HSE06 ΔSCF on r2SCAN geometries gives the Sc–B complex (ScMg–BMg) in magnesium oxide (charge +2, atom: Sc with 6 O at 2.05 to 2.17 Å, part of the defect) (remark: such values missed their lab check, which had only other elements) a Sc 2p core-level binding energy shift relative to substitutional Sc on the Mg site in charge state +1 of 0.03 eV.

r2SCAN ΔSCF predicts that the Sc–Ca complex (ScAl–CaAl) in aluminum nitride (charge -1, atom: Sc with 5 N at 2.00 to 2.89 Å, part of the defect) (remark: such values missed their lab check, which had only other elements) has a Sc 2p core-level binding energy shift relative to substitutional Sc on the Al site in charge state 0 of -0.76 eV, an initial-state contribution to the Sc 2p core-level shift relative to substitutional Sc on the Al site in charge state 0 of -0.74 eV and a final-state screening term in ΔEB(Sc 2p) relative to Sc_Al(q = 0) of -0.02 eV.